amorphous gallium-zinc oxide (1:5 Ga:Zn), Zn atom (bonded to 4 O; 2.41 Å from the defect) at interstitial H (charge +1; as a hydroxyl; nearest metals Zn at 2.3 Å, Zn at 2.3 Å, Zn at 2.4 Å, Zn at 2.6 Å and Zn at 2.9 Å) / HSE06 on r²SCAN geometries (remark: such values missed their lab check; a learned potential made the glass) / ⁶⁷Zn C_Q -30.6 MHz
amorphous indium-zinc oxide (1:2 In:Zn), Zn atom (bonded to 3 O and 1 H; to 4 O without the defect; 2.00 Å from the defect) at an O vacancy holding one H (charge +1; as H on metal; the missing O was bonded to 4 Zn; nearest metals Zn at 1.8 Å, Zn at 1.8 Å, Zn at 2.0 Å, Zn at 2.4 Å and Zn at 3.1 Å) / DFT-r2SCAN (remark: such values missed their lab check; a learned potential made the glass) / ⁶⁷Zn C_Q 46.6 MHz / ηQ 0.61
amorphous gallium-zinc oxide (1:2 Ga:Zn), Zn atom (bonded to 4 O; 3.88 Å from the defect) at an O vacancy with one H 4.0 Å away (charge -1; as H on metal; the missing O was bonded to 1 Ga and 2 Zn; the metals nearest to the vacant site are Zn at 1.4 Å, Zn at 1.7 Å, Ga at 2.1 Å, Ga at 3.1 Å and Zn at 3.2 Å) / LAK on r²SCAN geometries (remark: such values missed their lab check; a learned potential made the glass; metals trap two of the electrons, and in HSE06 such forms are almost never as stable as charge +1) / ⁶⁷Zn C_Q -18.3 MHz
amorphous In-Ga-Zn oxide (In:Ga:Zn = 2:1:3), Zn atom (bonded to 4 O; 3.55 Å from the defect) at an O vacancy holding one H (charge +1; as H on metal; the missing O was bonded to 3 In; nearest metals In at 2.1 Å, In at 2.2 Å, In at 2.6 Å, Ga at 2.7 Å and Ga at 3.2 Å) / DFT-r2SCAN (remark: such values missed their lab check; a learned potential made the glass) / ⁶⁷Zn C_Q 26.8 MHz / ηQ 0.71